{"compound": "reaction H2* → 2 H* on Al/Rh-terminated RhAl(110) precovered with 13.8 H per nm²", "system": "supercell area of 1.01 nm²", "method": "rev-vdW-DF2", "remark": "getting through the layer probably has a higher barrier", "transition-state H–H bond length for the bond being broken [Å]": 1.16, "absolute value of the transition-state imaginary frequency, frozen slab [cm⁻¹]": 769, "Q_ads^TS (Bader, net) [e]": -0.12, "zero-point energy correction to the forward activation energy [eV]": 0.02}
{"compound": "Pb-substituted 3C-SiC (F-43m, 1.56% of the C sublattice, dopant concentration 7.6×10²⁰ cm⁻³)", "system": "neutral dopants in a periodic supercell, undoped r2SCAN lattice parameters, without SOC", "method": "HSE06 on r2SCAN geometries", "remark": "not checked against measurements", "dopant-induced shift of the lowest CBM sublevel [eV]": -0.225, "spectral weight of the lowest level of the split conduction band edge [%]": 32, "conduction band edge shift ΔEc on doping (second-lowest split level) [eV]": 0.062, "fraction of conduction-band-edge spectral weight in the second lowest of the split levels [%]": 65}
{"compound": "amorphous HfO2 on an amorphous In3GaZn2O8 substrate", "system": "In atom (bonded to 5 O at 2.05 to 2.32 Å; 2.2 Å from the defect's centre; 3.8 Å into the amorphous In3GaZn2O8 from the interface) at an O vacancy with added 2 H (charge +4; 2.1 Å into the amorphous In3GaZn2O8 from the interface) in a stack", "method": "HSE", "remark": "one small model of the interface; includes a wider rearrangement of the stack; the passivant doesn't stay bonded at the defect", "In IAO charge (ground state) [e]": 1.25}
{"compound": "an O vacancy with added 2 H near the interface of monoclinic HfO2(001) on amorphous SiO2", "system": "0.2 Å into the monoclinic HfO2 from interface 1", "method": "r²SCAN", "remark": "one site in one model; a nearby site is lower; a lower state of another sort isn't counted; includes a wider rearrangement of the stack; the same calculation in HSE06 missed its lab check", "trap level Et(+2/0) above EV of monoclinic HfO2 [eV]": 2.71}
{"compound": "fluorinated bixbyite In2O3(111), with 10.1 F per nm²", "system": "recoil ejection of InF from the surface, InF with its bridging ligands kicked collectively along the outward normal, 2 In–O + 3 In–F + 1 F–In bonds to the surface, In depth 1.32 Å below the top atom, cell area 1.78 nm², 0 K", "method": "r²SCAN", "remark": "not checked against measurements", "E_removal (neutral InF to infinite separation, unrelaxed) [eV]": 9.66}
{"compound": "a-InGaZnO (In:Ga:Zn = 1:2:1)", "system": "Ga atom (bonded to 4 O; 2.00 Å from the defect) at an O vacancy (charge +2; the missing O was bonded to 1 In and 2 Ga; nearest metals Ga at 2.0 Å, In at 2.4 Å, Ga at 3.0 Å, Ga at 3.1 Å and Ga at 3.2 Å)", "method": "LAK on r2SCAN geometries", "remark": "such values missed their lab check; a learned potential made the glass", "⁷¹Ga QCC (C_Q) [MHz]": -19.4}
{"compound": "dimerized Si(100) slab (2×1 reconstruction, one terminal H per dimer atom)", "system": "band of the rock of CH2 bonded to C and N (mixed with the rock of CH3 bonded to C; 6 modes per cell) at the reacting site after the step Si-H* + Hf(NEt2)4 → Si-Hf(NEt2)3* + HNEt2, 1.2 nm² surface cell", "method": "GGA-PBEsol", "remark": "not checked against measurements; the product may have lower forms", "per-cell infrared absorption intensity for light polarized normal to the surface [km/mol]": 1.7}
{"compound": "WS2 in the monolayer limit", "system": "one impact of a neutral 15 eV Ar atom, impinging along the normal, 0.1 Å off the middle of the widest gap between top atoms, lateral distances 1.73 Å and 1.87 Å to two S atoms at the top, 0 K slab, when the force on the projectile peaks", "method": "RPBE on r2SCAN geometries", "remark": "not checked against measurements; one trajectory, not a mean", "potential energy U, with U = 0 for the slab at rest and the projectile infinitely far away [eV]": 9.09}
{"compound": "β-Si3N4(0001) surface terminated with 6.0 NH2 and 6.0 NH per nm²", "system": "band of the symmetric N-H stretch of NH2 bonded to Si (one mode per cell) at the reacting site before the step N-H* + N-Hf(NH2)3* → (N)2Hf(NH2)2* + NH3 (earlier: HfCl4 binds at N-H and loses Cl as HCl, then NH3 replaces the grafted group's Cl with NH2, releasing HCl (three times)), 1.5 nm² surface cell", "method": "rev-vdW-DF2", "remark": "such values missed their lab check in r2SCAN+rVV10", "harmonic frequency [cm⁻¹]": 3367}
{"compound": "Ge(100)-p(2×2) (clean, buckled dimers)", "system": "N atom (bonded to 2 C and Ti; one of 2 alike) of intact adsorbed Ti(NMe2)4, adsorption density 0.78 nm⁻²", "method": "r2SCAN ΔSCF on r2SCAN+rVV10 geometries", "remark": "its lab check passed, but had no case like this; less sure, as electrons probably drifted into a level that the hole pulls down", "N 1s BE (vs. E_vac of the adsorbate-free surface, one-point calibration to experiment) [eV]": 402.96}
{"compound": "aluminum nitride", "system": "Cr_{Al} defect, orientation-averaged, defect charge -1, spin moment 4 μB, concentration 1·10²⁰ cm⁻³, neglecting scattering by free electrons and holes", "method": "PBEsol (partly with r2SCAN force constants) + T-matrix and Boltzmann transport", "remark": "the same calculation in r2SCAN missed its lab check on dopants that give free carriers; the defect's scattering is probably a little low; leaves out scattering by the defect's spin or reorientation; sensitive to a small gap between the defect's levels", "lattice thermal conductivity at room temperature with defect scattering from force-constant changes only [W/(m K)]": 127}
{"compound": "α-cristobalite SiO2(101) surface with 4.9 single silanol groups per nm²", "system": "O atom (in CH5O3Si; bonded to 2 O) of the adsorbed product of the step O-SiH2Me* + O3 → O-SiHMe(OOOH)* (earlier: SiH3Me binds at O-H and loses H as H2), adsorption density 0.61 nm⁻²", "method": "r2SCAN on r2SCAN+rVV10 geometries", "remark": "the product may have lower forms", "ground-state Bader charge of O [e]": -0.04}
{"compound": "polar Pca2_1 HfO2(001) slab between the Ti faces of two TiN(111) electrodes shorted together", "system": "8 cation planes thick, rock-salt TiN strained to fit the film, abrupt single-domain model, polarization counted from cubic fluorite, with 1/2 O removed for each outermost cation at its top interface, polarized toward the top interface", "method": "r2SCAN+rVV10", "remark": "not checked against measurements; includes any change in the interface's reconstruction", "formation energy of the O-deficient interface from the stoichiometric one, referenced to O2 at 0 K without correction [eV per O removed]": 5.71}
{"compound": "Na2Si2O5 in the amorphous state", "system": "one H2 molecule, at one cell's bottleneck, in a ring of 3 Na, 3 Si and 6 O atoms, centred 0.63 Å from the nearest atom of the undisturbed glass, closest contact H to O 1.94 Å, at the transition state", "method": "r2SCAN+rVV10", "remark": "a learned potential made the glass; bonds of the glass change; the top is approximate, as no saddle converged", "highest harmonic frequency of the guest (host atoms fixed) [cm⁻¹]": 4230, "ω_harm of the guest (2nd highest mode, fixed host) [cm⁻¹]": 820, "ω_harm of the guest (3rd highest mode, fixed host) [cm⁻¹]": 660, "4th highest harmonic frequency from the guest-only partial Hessian [cm⁻¹]": 560, "5th highest harmonic frequency from the guest-only partial Hessian [cm⁻¹]": 410}
{"compound": "Mg-for-Hf substitution in amorphous HfO2 and amorphous SiO2 sandwiched between TiN(001) electrodes with 1.7 extra O per nm²", "system": "site 2.5 Å from the electrode's outer plane (interface 1, amorphous HfO2), 1 N + 6 O neighbours, 8.6×10¹³ /cm²", "method": "r²SCAN", "remark": "one site in one model; not checked against measurements", "E_f at the electrode's Fermi level vs. hcp Mg and hcp Hf [eV]": 1.15}
{"compound": "aluminum arsenide", "space_group": "F-43m", "system": "uniaxial strain εzz, z ⊥ (110), εxx = εyy = εxy = 0", "method": "r²SCAN", "remark": "on a k-mesh that may miss the band edges", "computed energy gap Eg at tensile strain ε = 33% [eV]": 0.32}